DFT results

According to SevenNet-0 (machine-learned potential), tantalum pentoxide [Pmm2] (+4.5% shear strain between [100] and [001]) (remark: doubtful) has a strain energy of 5.341 meV/atom and a τ_shear of 3.062 GPa. At the GFN1-xTB (tight binding) level, tin [Imma] (-4.5% biaxial strain in the (001) plane) (remark: doubtful) shows a strain energy of 84.85 meV/atom and an average in-plane normal stress (+ tensile, − compressive) of -14.60 GPa. According to DFT (PBE), MgCdSn2O6 [R3] (+2% biaxial strain in the (0001) plane) (remark: doubtful) has a strain energy of 9.262 meV/atom. At the SevenNet-0 (machine-learned potential) level, SnZrPb2O6 [Pmm2] (-0.75% uniaxial strain along [100]) shows a strain energy of 0.502 meV/atom and a uniaxial tensile stress (negative in compression) of -1.455 GPa. According to PET-OMat-S (machine-learned potential), VTiO4 [I-4m2] (+1.2% biaxial strain in the (001) plane) has a strain energy of 2.769 meV/atom and an average in-plane normal stress (+ tensile, − compressive) of 3.119 GPa. According to rigid-ion Morse (force field), tetragonal zirconia (-3.6% biaxial strain in the (110) plane, other dimensions held) (remark: doubtful) has a strain energy of 78.14 meV/atom and an average in-plane normal stress (+ tensile, − compressive) of -34.49 GPa. According to PET-OMat-S (machine-learned potential), TaScPb2S6 [C2/m] (-0.5% uniaxial strain along [100]) has a strain energy of 0.131 meV/atom and a uniaxial tensile stress (negative in compression) of -0.361 GPa. At the PET-OMat-S (machine-learned potential) level, VWN2 [P3m1] (+1.8% shear strain between [1-100] and [11-20]) shows a strain energy of 0.443 meV/atom and a τ_shear of 0.777 GPa. According to MACE-MPA-0 (machine-learned potential), A15 trivanadium silicide (+1% biaxial strain in the (001) plane) has a strain energy of 2.081 meV/atom and an average in-plane normal stress (+ tensile, − compressive) of 2.554 GPa. According to PET-OMat-S (machine-learned potential), SnPbSSe [Pmm2] (-4.5% uniaxial strain along [001]) has a strain energy of 5.621 meV/atom and a uniaxial tensile stress (negative in compression) of -1.417 GPa. According to MACE-MPA-0 (machine-learned potential), Ga7InP5As3 [Cm] (+2% uniaxial strain along [010]) has a strain energy of 2.808 meV/atom and a uniaxial tensile stress (negative in compression) of 1.973 GPa. At the MACE-MPA-0 (machine-learned potential) level, AlCo3 [P-3m1] (-3% uniaxial strain along [11-20], other dimensions held) shows a strain energy of 9.935 meV/atom and a uniaxial tensile stress (negative in compression) of -9.432 GPa.